Computed values

CuNi2Se6 (Pbca) by r2SCAN meta-GGA => bulk modulus 76 GPa
Ge2SiC (I-42d) by HSE06 hybrid DFT => theoretical least direct gap 1.41 eV, theoretical band gap with spin-orbit coupling 1.35 eV, density 4.79 g/cm³, energy above competing phases 543 meV/atom
ordered In0.5Al0.5Cl2 (P2_12_12_1) by r2SCAN meta-GGA => net magnetic moment 0.00 μB/atom
TiTaWGa (P4/nmm) by r2SCAN meta-GGA => density 12.20 g/cm³, energy above competing phases 188 meV/atom, cohesive energy 6.01 eV/atom, states at Fermi level 0.58 per eV per atom
Ca4V9C19 (Cmmm) by r2SCAN meta-GGA => density 3.91 g/cm³, energy above competing phases 155 meV/atom, cohesive energy 6.37 eV/atom, states at Fermi level 0.40 per eV per atom
Sr9As16Te9 (Pmn2_1) by r2SCAN+rVV10 => shear modulus 11 GPa, Young's modulus 31 GPa
Ag2GaO3(21-30) (P6_3/mcm) by r2SCAN meta-GGA => surface energy 0.78 J/m2
Ti(IO3)4 (P-1) by r2SCAN+rVV10 => density-of-states mass of the electrons 0.96 mₑ, density-of-states mass of the holes 5.33 mₑ, electrons' least distance to the next band, among the states near their edge 0.22 eV, electron mass in the lightest direction 0.47 mₑ, electron mass in the heaviest direction 2.12 mₑ, distance from the electrons' edge to the other spin's 0.00 eV
La2Co5Ga2(01-15) (R-3m) by r2SCAN meta-GGA => surface energy 1.35 J/m2
La6Ce3N10 (C2/m) by r2SCAN meta-GGA => volume 18.6 Å³/atom
Pt2Al3 (P-3m1) by r2SCAN meta-GGA => volume 15.9 Å³/atom
Zr3Ti3ZnSb (R3) by r2SCAN+rVV10 (remark: the magnetic order is undecided) => net magnetic moment 0.10 μB/atom
BiPtI (P4/nmm) by r2SCAN+rVV10 => formation energy -0.27 eV/atom
KGaPo2 (I4/mcm) by HSE06 hybrid DFT => net magnetic moment 0.00 μB/atom
MgHgSi2P4(100) (I-4) by r2SCAN meta-GGA => surface energy 1.01 J/m2
MnInCr4Se8 (F-43m) by r2SCAN meta-GGA => density 5.32 g/cm³, energy above competing phases 13 meV/atom, cohesive energy 3.67 eV/atom, states at Fermi level 0.39 per eV per atom